We ran DFT (r2SCAN) on MnPbSb2O8 in Cmmm (on the lattice of MnSnSb2O8) and found that its polycrystalline longitudinal sound velocity is 6.291 km/s, its transverse sound velocity vt of the polycrystalline aggregate is 2.938 km/s and its Debye temperature from elastic constants is 431.6 K.

We ran r2SCAN-L on barium hexafluoronickelate(IV) in R-3m ((0001) biaxial strain, ε = +3%) and found that its volume per atom is 14.0 Å^3/atom.

We ran DFT (PBEsol) on Al2Ag5 in P-1 and found that its density of states within about 0.2 eV of the Fermi energy is 0.264 states/eV per atom.

When SnHfS2Te2 in Imma is calculated with rev-vdW-DF2, the ΔHf is -0.76 eV/atom.